When Hf4Ru3Zn (space group #123) is calculated with MACE-MPA-0 (machine-learned potential), the V/N is 17.3 Å³ per atom.
When La4N5Zr (space group #87) is calculated with PET-OMAD-S (machine-learned potential), the elastic tensor component C44 is 33.28 GPa, the VRH Poisson's ratio is 0.391, the longitudinal sound speed in the polycrystalline material is 5.136 km/s, the aggregate shear-wave velocity VS is 2.173 km/s and the θD^el is 285.9 K.
We ran r2SCAN+rVV10 on BiF7Pb (space group #2) and found that its theoretical density is 6.667 g/cm³, its ⟨dNN⟩ is 2.067 angstrom, its a-axis lattice constant is 4.753 angstrom, its unit-cell edge length b is 7.267 angstrom, its c lattice constant is 8.543 angstrom and its average of the 6 shortest interatomic distances from the Bi site is 2.008 angstrom.
We ran GGA-PBEsol on Fe4Pd3Rh (space group #123) and found that its net magnetization is 1.61 μ_B/atom.